{"compound": "SbNbO₄", "space_group": "No. 65", "method": "PBEsol", "remark": "without LO-TO splitting", "highest zone-center phonon frequency [cm⁻¹]": 674}